Computed values

Within HSE06 on r2SCAN geometries, a Ga atom (bonded to 4 O; 3.45 Å from the defect) at an O vacancy with one H 3.0 Å away (charge -1; as H on metal; the missing O was bonded to 3 Ga; the metals nearest to the vacant site are Ga at 1.5 Å, Ga at 1.8 Å, Ga at 2.3 Å, Ga at 3.2 Å and Ga at 3.5 Å) in non-crystalline Ga2O3 (remark: such values missed their lab check; a learned potential made the glass; metals trap two of the electrons) is found to have a ⁷¹Ga quadrupole coupling C_Q (eQV_zz/h) of -24.8 MHz. Pd replacing Al in cubic ordered Ga0.875Al0.125As (F-43m) (chemically ordered alloy) was studied in HSE, where its highest thermodynamically stable charge state equals 1 e.